Computed values

Compound, Symmetry, Method, Remark, Theoretical band gap [eV]
PbTmInCl6, P-31c, HSE06, 4f levels left out, 4.30
La2U2O7, Fd-3m, r2SCAN+U, -, 0.28
KAc2NpO6(O2), P2/m, HSE06, -, 2.41
BaLa8CoSi6O26, P1, HSE06, -, 5.13